Computed values

DFT (r2SCAN) gives a neutral H_i center in GaAl5Sb6 (space group R3, No. 146) (48 atoms per supercell, pure elements as reference) a defect formation energy of 1.50 eV.